Within r2SCAN meta-GGA, the (100) surface plane of KHg2 (space group Imma, no. 74) (10.2 Å slab) is found to have a surface energy per unit area of 0.3 J/m2.
The (11-20) surface plane of ordered Hf0.5Zr0.5 (space group P-6m2, no. 187) (4.8 Å slab) was studied in DFT (PBEsol), where its surface energy per unit area equals 1.9 J/m2.
Within PET-OMat-S (machine-learned potential), the (010) surface plane of TiIrSi2 (space group Pmc21, no. 26) (4.7 Å slab) is found to have a surface energy per unit area of 1.4 J/m2.
Within DFT (PBEsol), the (100) surface plane of TaW (space group Cmmm, no. 65) (4.9 Å slab) (remark: doubtful: it includes the strain energy of another functional's geometry) is found to have a surface energy per unit area of 3.9 J/m2.